## monoclinic HfO2 in P21/c, Sc on Hf's site next to Sn on Hf's site
r²SCAN results
metastable ε(2-/-) − Ev: 4.16 eV
metastable ε(3-/2-) − Ev: 3.75 eV